First-principles data

compound, space group, system, theory, result
rhombohedral InGaScAlO6, R3, +0.5% uniaxial strain parallel to [0001], PBEsol, "total energy per atom referenced to zero strain 0.141 meV per atom; uniaxial stress (+ tensile, − compressive) 1.139 GPa"
GeSiO4, Cmmm, +1% uniaxial strain along [100], LDA, "total energy per atom referenced to zero strain 1.234 meV per atom; uniaxial stress (+ tensile, − compressive) 5.078 GPa"
rhombohedral LaLuCO, R3m, +3% uniaxial strain parallel to [0001], PBE, "total energy per atom referenced to zero strain 7.218 meV per atom; uniaxial stress (+ tensile, − compressive) 4.465 GPa"
rhombohedral Al8P4Sb3As, R3m, "(0001) biaxial strain, ε = -4.5%", PET-OMAD-S (machine-learned potential), total energy per atom referenced to zero strain 42.84 meV per atom; mean biaxial stress (tension positive) -6.669 GPa